compound & space group & method & average nearest-neighbor distance at the 4-coordinate Si site [Å] \\
\hline
C₄H₁₀F₄SiS₂ & P2₁/c, #14 & HSE06+D3 & 1.646 \\
MgSiN₂ (magnesium silicon nitride) & Cm, #8 & DFT-r2SCAN & 1.773 \\